hybrid DFT (HSE06) run on HgZn4Te5 (I-4m2, no. 119), (100) facet, 6.5 Å film finished: ionization energy = 5.5 eV
hybrid DFT (HSE06) run on HgZn3STe3 (Amm2, no. 38), (010) facet, 17.0 Å film finished: calculated band gap = 1.0 eV
r2SCAN+D3(BJ) run on Cd2STe (Pmn21, no. 31), (100) facet, 10.9 Å film finished: ionization energy = 5.8 eV
vdW-DF3-opt1 run on Sr5Ga2Bi (Fmmm, no. 69), zinc-on-gallium substitution (Zn_Ga), 1 in 8 (remark: doubtful: the average over energy may be far from the value at the Fermi level itself, and can even change the other way) finished: density of states within about 0.4 eV of the Fermi level = 0.847 states/eV per atom
DFT (r2SCAN) run on Be2CdSe3 (Fdd2, no. 43), (010) facet, 5.8 Å film finished: ionization energy = 5.9 eV
DFT (LDA) run on YRh7 (Fm-3m, no. 225), palladium-on-rhodium substitution (Pd_Rh) (next to 12 Rh), 1 in 28 finished: density of states within about 0.4 eV of the Fermi level = 1.071 states/eV per atom
N12 run on La4SnAsS2 (P2/m, no. 10), lead-on-arsenic substitution (Pb_As), 1 in 4 finished: density of states within about 0.4 eV of the Fermi level = 0.543 states/eV per atom
hybrid DFT (HSE06) run on Tl2LiMnH6 (P-3m1, no. 164) finished: calculated band gap = 1.5 eV
DFT (PBEsol) run on VGa2Al8 (P-1, no. 2), thallium-on-gallium substitution (Tl_Ga), 1 in 6 finished: substitution energy = 1.2 eV
HSE06+D3(BJ) run on WSTe (P-6m2, no. 187), neutral vacant tungsten site (Va_W) (next to 6 S), 24-atom cell, from the pure elements (remark: doubtful: it includes the strain energy of another functional's geometry) finished: formation energy = 6.4 eV
hybrid DFT (HSE06) run on Hf2Ti2BiSb (I4mm, no. 107), indium-on-antimony substitution (In_Sb), 1 in 5 finished: density of states within about 0.4 eV of the Fermi level = 0.493 states/eV per atom
PET-OMat-S (machine-learned potential) run on Ta4AuC2As (P-6m2), (11-20) surface, 4.8 Å film finished: surface energy = 2.2 J/m2
DFT (r2SCAN) run on Nb3Ir (Pm-3n), Cu substituting for Ir, 1 in 8 finished: substitution energy = 2.3 eV
DFT (r2SCAN) run on Ir3Rh, (0001) slab, about 11 Å thick, with Co for the outermost Ir finished: density of states within about 0.2 eV of the Fermi level = 1.139 states/eV per atom, spin polarisation near the Fermi level = -16.05 %, largest spin moment on one atom = 2.210 μB
DFT (PBEsol) run on Mn2Ga2Sn, (0001) slab, about 15 Å thick (on the ordered crystal's own axes) finished: lattice constant a = 4.338 Å, mean distance to the nearest neighbour = 2.515 Å, height between the outermost atoms = 13.69 Å
TASK run on KAl2NbO6 (C2/c, no. 15), (001) facet, 5.7 Å film finished: ionization energy = 6.1 eV